Calculated properties

| Crystal | System | Functional | Remark | ¹³⁹La isotropic hyperfine coupling constant [MHz] | b(¹³⁹La) (A∥ = a_iso + 2b) [MHz] |
|---|---|---|---|---|---|
| A-type lanthanum sesquioxide | zirconium–nitrogen defect pair (ZrLa–NO), charge +1, spin 1/2, on the O site with 6 La at a mean 2.73 Å, about C1 symmetry, nucleus: La with 7 O at 2.35 to 2.79 Å, 4.85 Å from the atom with the most spin | r2SCAN on HSE06 geometries | this charge is never the stable one; the isotropic part lacks core polarization | 11.9 | 1.67 |